- Ba<sub>2</sub>Pd<sub>7</sub>ZnP<sub>3</sub> (No. 119): r2SCAN computed band-gap energy 0.0 eV
- Cs4AgBr3 (Cmmm): r²SCAN+rVV10 electron occupation of the 5p subshell per cesium atom 6.0, DOS-weighted average of E − E<sub>VBM</sub> over occupied Cs 5p states -8.65 eV, electron occupation of the 4d subshell per silver atom 10, DOS-weighted average of E − E<sub>VBM</sub> over occupied Ag 4d states -2.87 eV, electron occupation of the 4p subshell per bromine atom 5.8, DOS-weighted average of E − E<sub>VBM</sub> over occupied Br 4p states -2.64 eV
- Ti<sub>6</sub>GaAl (No. 187): r2SCAN total magnetic moment per atom 0.0 μB per atom
- Ag2SiF8 (C2/m): r2SCAN electron occupation of the 4d subshell per silver atom 9.3, DOS-weighted average of E − E<sub>VBM</sub> over occupied Ag 4d states -2.17 eV, electron occupation of the 3p subshell per silicon atom 0.6, DOS-weighted average of E − E<sub>VBM</sub> over occupied Si 3p states -5.40 eV, electron occupation of the 2p subshell per fluorine atom 5.6, DOS-weighted average of E − E<sub>VBM</sub> over occupied F 2p states -3.20 eV
- Ra2Os7O18 (P-1): r2SCAN maximum ρλ over the transport axes 82.2 ×10⁻¹⁶ Ω m², transport spin polarisation 3 %
- K<sub>2</sub>SeS<sub>2</sub> (No. 36): r²SCAN+rVV10 NN Se–S separation 2.24 Å, NN K–Se separation 3.18 Å, NN K–S separation 3.19 Å
- Y4GaTe2S (P2/m): r²SCAN+rVV10 DOS at the Fermi level 0.39 per eV per atom
- Na4Ce3PuS8 (R-3m): r²SCAN shifted to the HSE06 gap static index of refraction (electronic only) 2.07, electronic part of the relative permittivity (ε<sub>el</sub>) 4.29, 589 nm refractive index 2.14, birefringence in the long-wavelength limit 0.146, birefringence at 589 nm 0.179, Abbe number (ν<sub>d</sub>) 18
- CsNaGa2I8 (R-3): r²SCAN+rVV10 DOS-weighted average of E − E<sub>VBM</sub> over occupied I 5p states -1.26 eV
- Rb2NpF8 (I4/mmm): r²SCAN shifted to the HSE06 gap n(E ⊥ c) at 589 nm 1.50, n (E ∥ c, λ = 589 nm) 1.53
- Hf<sub>4</sub>Bi<sub>2</sub>SbP (No. 164): r2SCAN DOS at the Fermi level 0.26 per eV per atom
- SrTaGe<sub>3</sub> (No. 194): r2SCAN absorptive part ε<sub>2</sub> of the interband dielectric function averaged from 800 to 2500 nm 25
- Ba<sub>2</sub>Pt<sub>3</sub>CuGe<sub>4</sub> (No. 115): r2SCAN total DOS at the Fermi energy calculated with SOC 0.52 per eV per atom
- Sc<sub>2</sub>CoGe<sub>3</sub> (No. 8): r2SCAN imaginary part of the dielectric constant due to interband transitions at 0.5 eV 72, imaginary part of the dielectric constant due to interband transitions at 0.75 eV 48, imaginary part of the dielectric constant due to interband transitions at 1 eV 38, imaginary part of the dielectric constant due to interband transitions at 1.25 eV 30, imaginary part of the dielectric constant due to interband transitions at 1.5 eV 30, imaginary part of the dielectric constant due to interband transitions at 2 eV 24
- YbPd5Al2 (I4/mmm): r2SCAN Al-site V<sub>zz</sub> -0.80 ×10²¹ V/m², EFG asymmetry parameter η at the Al site 0.00, magnitude of C<sub>Q</sub>(Al) 2.85 MHz, highest ν<sub>NQR</sub>(Al) 0.856 MHz
- Fe<sub>5</sub>Ge (No. 65): r2SCAN absorption cross section per unit volume of a small sphere in water from 400 to 700 nm 16 μm²/μm³, absorption cross section per unit volume of a small sphere in water from 700 to 1350 nm 5.2 μm²/μm³
- MgIr<sub>4</sub>Al<sub>3</sub> (No. 123): r2SCAN reflectivity at 450 nm 43 %, reflectivity at 550 nm 45 %, reflectivity at 633 nm 46 %, reflectivity at 650 nm 46 %
- La<sub>2</sub>Cu<sub>7</sub>In<sub>3</sub> (No. 10): r2SCAN imaginary part of the dielectric constant due to interband transitions at 0.5 eV 84, imaginary part of the dielectric constant due to interband transitions at 0.75 eV 52, imaginary part of the dielectric constant due to interband transitions at 1 eV 36, imaginary part of the dielectric constant due to interband transitions at 1.25 eV 26, imaginary part of the dielectric constant due to interband transitions at 1.5 eV 18, imaginary part of the dielectric constant due to interband transitions at 2 eV 14
- Na<sub>3</sub>CrNp<sub>3</sub>S<sub>8</sub> (No. 166): r2SCAN total magnetic moment per atom 0.9 μB per atom
- ThCu5In (Pnma): r2SCAN magnitude of C<sub>Q</sub>(In) 108 MHz, highest ν<sub>NQR</sub>(In) 17.9 MHz
- Pd<sub>4</sub>Pt<sub>3</sub>Cu<sub>2</sub> (No. 12): r2SCAN maximum ρλ over the transport axes 12.1 ×10⁻¹⁶ Ω m²
- Hg<sub>3</sub>PuSe<sub>2</sub>Cl<sub>6</sub> (No. 12): r²SCAN+rVV10 separation of the two highest valence bands in the VBM spin channel 0.06 eV
- HfTiSi<sub>2</sub> (No. 26): r2SCAN reflectivity at 450 nm 44 %, reflectivity at 550 nm 47 %, reflectivity at 633 nm 51 %, reflectivity at 650 nm 51 %
- Y<sub>5</sub>Te<sub>4</sub>S (No. 139): r²SCAN+rVV10 imaginary part of the dielectric constant due to interband transitions at 0.5 eV 21, imaginary part of the dielectric constant due to interband transitions at 0.75 eV 15, imaginary part of the dielectric constant due to interband transitions at 1 eV 15, imaginary part of the dielectric constant due to interband transitions at 1.25 eV 12, imaginary part of the dielectric constant due to interband transitions at 1.5 eV 11, imaginary part of the dielectric constant due to interband transitions at 2 eV 6.5